Simulation summary

[r2SCAN with half a core hole] amorphous In-Ga oxide (In:Ga = 1:5), O atom (neighbours Ga at 1.78 Å (which has 4 O), Ga at 1.79 Å (4 O); 3.26 Å from the defect) at an O vacancy (charge 0; the missing O was bonded to 1 In and 2 Ga; nearest metals Ga at 1.4 Å, In at 2.0 Å, Ga at 2.7 Å, Ga at 2.9 Å and Ga at 3.3 Å) (remark: such values missed their lab check; a learned potential made the glass): E_onset(with defect) − E_onset(without defect) for the same atom's O K-edge absorption = -0.84 eV, ΔE_centroid (O K-edge XAS, relative to the same atom without the defect) = -0.09 eV